[DFT (PBEsol)] NbRuPtIr in #99: density of states within about 0.2 eV of the Fermi level = 0.731 states/eV per atom, mean Fermi velocity = 4.030 10⁵ m/s, shear modulus (Hill average) = 118.8 GPa, Young's modulus (Hill average) = 312.8 GPa, elastic constant C11 = 529.0 GPa, elastic constant C12 = 128.7 GPa
[DFT (PBEsol)] β-LiAl in Fd-3m, +3% uniaxial strain along [111]: density of states within about 0.2 eV of the Fermi level = 0.181 states/eV per atom, mean Fermi velocity = 5.782 10⁵ m/s, Drude plasma energy (mean over directions) = 3.185 eV, Drude plasma energy (along c) = 3.647 eV, resistivity times mean free path, ρλ (mean over directions) = 33.02 10⁻¹⁶ Ω m², resistivity times mean free path, ρλ (in the basal plane) = 40.98 10⁻¹⁶ Ω m²
[DFT (PBEsol)] Sc3AgN in #221: density of states within about 0.2 eV of the Fermi level = 1.452 states/eV per atom, shear modulus (Hill average) = 42.31 GPa, Young's modulus (Hill average) = 113.0 GPa, elastic constant C11 = 153.6 GPa, elastic constant C12 = 95.14 GPa, elastic constant C44 = 54.22 GPa
[r2SCAN meta-GGA] CsCl-type RuZr: density of states within about 0.2 eV of the Fermi level = 0.258 states/eV per atom, mean Fermi velocity = 7.450 10⁵ m/s, Drude plasma energy (mean over directions) = 4.758 eV, resistivity times mean free path, ρλ (mean over directions) = 17.56 10⁻¹⁶ Ω m²